Computed values

Formula & Symmetry & Case & Functional & Remark & Distance from the W atom to its nearest neighbour, Se (charge +3) [Å] & Displacement of the W atom from the lattice site (charge +3) [Å] & Distance from the W atom to its nearest neighbour, Se (charge +2) [Å] & Displacement of the W atom from the lattice site (charge +2) [Å] & Distance from the W atom to its nearest neighbour, Se (charge +1) [Å] & Displacement of the W atom from the lattice site (charge +1) [Å] \\
\hline
MgZnSe2 & P-4m2 & W-for-Mg substitution, chemically ordered alloy & r2SCAN+rVV10 & this charge state isn't settled & 2.40 & 0.01 & 2.43 & 0.01 & 2.50 & 0.04 \\